First-principles data

| Crystal | Symmetry | Method | Formation energy per atom [eV/atom] |
|---|---|---|---|
| Eu2NiGa12 | P4/nbm | PBE+U | -0.3 |